Simulation summary

According to r²SCAN, Al₆Ga₁₂In (#166) has a ρλ product along the least favorable axis of 14.2 ×10⁻¹⁶ Ω m².